Calculated properties

monoclinic Ag2Ga2GeO6 in C2/m, at 3 GPa | PET-OMAD-S (machine-learned potential) | minimum optical phonon frequency ω_min at the Γ point (imaginary modes negative): 65.20 cm-1
tetragonal Fe2Co2PtNi in P4/mmm | PBEsol | minimum optical phonon frequency ω_min at the Γ point (imaginary modes negative): 106.5 cm-1